Simulation summary

* ordered MgSe₀.₅S₀.₅ (Pmc2₁), 1 + 1 superlattice: B1WC volume 24.0 Å³ per atom